Simulation summary

Pt1 Se5 Ta1 (Cmcm, No. 63), 2D sheet, 1-layer
functional: r2SCAN+D3(BJ)
vacuum work function: 5.6 eV

Ca1 Ge1 Pd1 (010) surface (P21/c, No. 14), film thickness 5.7 Å
functional: hybrid DFT (HSE06)
vacuum work function: 3.6 eV